According to DFT (r2SCAN), a P dopant on an As site (PAs) (4-fold site) in Ca2Cu4GeAs3 (space group #21) (1/9 substitution) has an average DOS within approximately ±0.4 eV of the Fermi level of 0.276 states/eV per atom.
At the DFT (PBEsol) level, a neutral Zn vacancy defect (VZn) (next to 10 Pt and 2 Zn) in Pt5Zn3 (space group #65) (32-atom supercell) shows an average DOS within approximately ±0.4 eV of the Fermi level of 0.558 states/eV per atom.
At the DFT (r2SCAN) level, Nb substituting for Zr in Hf2ZrIrAu2Al3 (space group Amm2) (1 in 4) shows an average DOS within approximately ±0.4 eV of the Fermi level of 0.468 states/eV per atom.
According to DFT (r2SCAN), a neutral Cu vacancy (next to 4 Cu and 8 Pt) in Pt4Cu3Sn (space group I4/mmm) (32-atom cell) has an average DOS within approximately ±0.4 eV of the Fermi level of 0.386 states/eV per atom.
At the DFT (PBEsol) level, a Cu dopant on a Co site (CuCo) in Heusler NbCo2Al (6.25% Cu substitution) shows an average DOS within approximately ±0.4 eV of the Fermi level of 0.529 states/eV per atom, a spin polarisation near the Fermi level of 14.26 %, a total spin magnetic moment of the cell of 13.96 μ_B and a highest spin moment of any atom of 1.048 μ_B.
According to DFT (r2SCAN), neutral Al on the Pd site (AlPd) in Mg3Pd4Al (space group #139) (32-atom supercell) has an average DOS within approximately ±0.4 eV of the Fermi level of 0.340 states/eV per atom.
At the DFT (PBEsol) level, a neutral Pt vacancy (4-fold site) in Ca2RuPt3Si4 (space group P-4m2) (40-atom cell) shows an average DOS within approximately ±0.4 eV of the Fermi level of 0.431 states/eV per atom.
According to DFT (LDA), ZrFe4Si2 (space group P42/mnm) has an average DOS within approximately ±0.4 eV of the Fermi level of 0.993 states/eV per atom, a spin polarisation near the Fermi level of -2.85 % and a highest spin moment of any atom of 0.757 μ_B.